Experiment gives SrCu2O2 (I41/amd) an optical gap of 3.3 eV (tetragonal, direct, approximate). At the HSE level, SrCu2O2 (space group I41/amd, #141) shows a theoretical minimum direct band gap of 3.259 eV and a reciprocal of the direction-averaged inverse hole effective mass of 0.829 m_0.